Computed values

- P42/nmc-phase HfO$_{2}$ whose cation sites are 12.5% V and whose anion sites are 6.25% N, zero stress, one Hf$_{28}$V$_{4}$O$_{60}$N$_{4}$ special quasirandom structure (SQS): HSE06 (remark: not checked against measurements; the tetragonal cell is distorted, and is tetragonal only on average) mean electronic dielectric constant 4.72